Simulation summary

Ga4SeS3 (P3m1); PBE+D3(BJ); a: 3.633 Å; unit-cell parameter c: 15.54 Å; calculated density: 4.243 g/cc; average distance from each atom to its closest neighbor: 2.375 Å; smallest first-neighbour distance of gallium: 2.353 Å; maximum first-shell Ga–neighbour separation r_max: 2.449 Å
lead zinc telluride (PbZnTe2) (P63mc); GGA-PBE; heat of formation: -0.31 eV atom⁻¹
magnesium zinc sulfide (MgZn2S3) (Cc); GGA-PBEsol; calculated E_g (direct): 2.457 eV
Sn4S7Se (Cm); r²SCAN (remark: doubtful); hole effective mass (harmonic mean over directions): 0.617 mₑ